DFT results

DyAgSb2 in P4/nmm / r²SCAN / interband ε2 (0.5 eV) 26 / interband ε2 (0.75 eV) 18 / interband ε2 (1 eV) 14 / interband ε2 (1.25 eV) 14 / interband ε2 (1.5 eV) 17 / interband ε2 (2 eV) 15
monoclinic NSSc4Se2 in No. 10 / r²SCAN / interband ε2 (0.5 eV) 37 / interband ε2 (0.75 eV) 24 / interband ε2 (1 eV) 15 / interband ε2 (1.25 eV) 13 / interband ε2 (1.5 eV) 12 / interband ε2 (2 eV) 6.8